Simulation summary

Calculations on hafnium nickel sulfide (HfNi4S4) in I-42m (biaxial ε∥ = +0.5%, (110) plane) with PBEsol+DMFT yield a maximum long-time d-shell magnetic moment in the paramagnetic phase of 0.532 μB, a highest instantaneous on-site magnetic moment of the d electrons of 1.056 μB and a quasiparticle mass renormalisation of 2.981.
Calculations on strontium cobalt antimonide (SrCoSb) in P63/mmc with PBEsol+DMFT yield a maximum long-time d-shell magnetic moment in the paramagnetic phase of 1.335 μB, a highest instantaneous on-site magnetic moment of the d electrons of 1.641 μB and a quasiparticle mass renormalisation of 6.912.
With PBEsol+DMFT, we obtain for strontium rhodium copper antimonide (Sr2Rh4CuSb3) in P-4m2 a maximum long-time d-shell magnetic moment in the paramagnetic phase of 0.104 μB, a highest instantaneous on-site magnetic moment of the d electrons of 1.155 μB and a quasiparticle mass renormalisation of 1.094.
Calculations on LiVSe2 in R3m (-0.75% biaxial strain in the (0001) plane) with PBEsol+DMFT yield a maximum long-time d-shell magnetic moment in the paramagnetic phase of 0.121 μB and a highest instantaneous on-site magnetic moment of the d electrons of 1.897 μB.
With PBEsol+DMFT, we obtain for titanium vanadium tin sulfide (TiVSn2S8) in P-3m1 (biaxial ε∥ = -1.2%, (0001) plane) a maximum long-time d-shell magnetic moment in the paramagnetic phase of 0.916 μB, a highest instantaneous on-site magnetic moment of the d electrons of 1.915 μB and a quasiparticle mass renormalisation of 1.833.
With PBEsol+DMFT, we obtain for Sc3Mn2IrSnGe2 in Amm2 (under uniaxial strain of +3% in the [010] direction) a maximum long-time d-shell magnetic moment in the paramagnetic phase of 3.012 μB and a highest instantaneous on-site magnetic moment of the d electrons of 3.281 μB.
Calculations on intermetallic Fe4CoIn2 in R-3m (under uniaxial strain of -0.75% in the [0001] direction) with PBEsol+DMFT yield a maximum long-time d-shell magnetic moment in the paramagnetic phase of 2.158 μB and a highest instantaneous on-site magnetic moment of the d electrons of 2.515 μB.
With PBEsol+DMFT, we obtain for SiZrTi2O8 in P422 a maximum long-time d-shell magnetic moment in the paramagnetic phase of 0.030 μB and a highest instantaneous on-site magnetic moment of the d electrons of 1.177 μB.
With PBEsol+DMFT, we obtain for intermetallic FePdNi in Cmcm a maximum long-time d-shell magnetic moment in the paramagnetic phase of 2.574 μB and a highest instantaneous on-site magnetic moment of the d electrons of 2.791 μB.
With PBEsol+DMFT, we obtain for intermetallic FeCo2Ni in I4/mmm (at the lattice parameters of FePt2Ni) a maximum long-time d-shell magnetic moment in the paramagnetic phase of 2.646 μB and a highest instantaneous on-site magnetic moment of the d electrons of 2.837 μB.
Calculations on intermetallic Ir5CoAl4 in P4/mmm (under an applied pressure of 5 GPa) with PBEsol+DMFT yield a maximum long-time d-shell magnetic moment in the paramagnetic phase of 1.788 μB and a highest instantaneous on-site magnetic moment of the d electrons of 1.996 μB.
With PBEsol+DMFT, we obtain for TiMo4In in F-43m a maximum long-time d-shell magnetic moment in the paramagnetic phase of 0.170 μB, a highest instantaneous on-site magnetic moment of the d electrons of 1.759 μB and a quasiparticle mass renormalisation of 1.138.
With PBEsol+DMFT, we obtain for intermetallic MnPt7 in I4/mmm a maximum long-time d-shell magnetic moment in the paramagnetic phase of 4.153 μB and a highest instantaneous on-site magnetic moment of the d electrons of 4.233 μB.
Calculations on H-phase Ti2AlC ((10-10)-plane biaxial strain: +4.5%, cell clamped out of plane) with PBEsol+DMFT yield a maximum long-time d-shell magnetic moment in the paramagnetic phase of 0.069 μB, a highest instantaneous on-site magnetic moment of the d electrons of 1.553 μB and a quasiparticle mass renormalisation of 1.114.
Calculations on intermetallic CaNiSn in P4/nmm (under uniaxial strain of -2% in the [001] direction) with PBEsol+DMFT yield a maximum long-time d-shell magnetic moment in the paramagnetic phase of 0.082 μB, a highest instantaneous on-site magnetic moment of the d electrons of 0.943 μB and a quasiparticle mass renormalisation of 1.207.
With PBEsol+DMFT, we obtain for Mn4FeAl2O in P-3m1 a maximum long-time d-shell magnetic moment in the paramagnetic phase of 3.132 μB and a highest instantaneous on-site magnetic moment of the d electrons of 3.426 μB.
With PBEsol+DMFT, we obtain for K2MnFCl4 in P4/mmm a maximum long-time d-shell magnetic moment in the paramagnetic phase of 4.135 μB and a highest instantaneous on-site magnetic moment of the d electrons of 4.219 μB.
With PBEsol+DMFT, we obtain for manganese phosphide (Mn4P3) in C2/m (under an applied pressure of 9 GPa) a maximum long-time d-shell magnetic moment in the paramagnetic phase of 1.902 μB and a highest instantaneous on-site magnetic moment of the d electrons of 2.551 μB.
With PBEsol+DMFT, we obtain for intermetallic HfMnCoPt in Pmmm (biaxial ε∥ = -0.5%, (001) plane) a maximum long-time d-shell magnetic moment in the paramagnetic phase of 3.185 μB and a highest instantaneous on-site magnetic moment of the d electrons of 3.412 μB.
Calculations on hafnium vanadium nitride (Hf3VN) in C2/m with PBEsol+DMFT yield a maximum long-time d-shell magnetic moment in the paramagnetic phase of 0.273 μB, a highest instantaneous on-site magnetic moment of the d electrons of 1.861 μB and a quasiparticle mass renormalisation of 1.138.
Calculations on FeCo3Si2 in Cm (Cm order with 38% unlike pairs) with PBEsol+DMFT yield a maximum long-time d-shell magnetic moment in the paramagnetic phase of 2.265 μB and a highest instantaneous on-site magnetic moment of the d electrons of 2.540 μB.
Calculations on titanium boride (TiB4) in Immm with PBEsol+DMFT yield a maximum long-time d-shell magnetic moment in the paramagnetic phase of 0.088 μB, a highest instantaneous on-site magnetic moment of the d electrons of 1.541 μB and a quasiparticle mass renormalisation of 1.081.
Calculations on intermetallic NiPd2Fe in P4/mmm (biaxial ε∥ = +1%, (001) plane) with PBEsol+DMFT yield a maximum long-time d-shell magnetic moment in the paramagnetic phase of 2.898 μB and a highest instantaneous on-site magnetic moment of the d electrons of 3.024 μB.
Calculations on intermetallic Fe3Sn in P63/mmc (biaxial ε∥ = +1%, (10-10) plane) with PBEsol+DMFT yield a maximum long-time d-shell magnetic moment in the paramagnetic phase of 1.768 μB and a highest instantaneous on-site magnetic moment of the d electrons of 2.305 μB.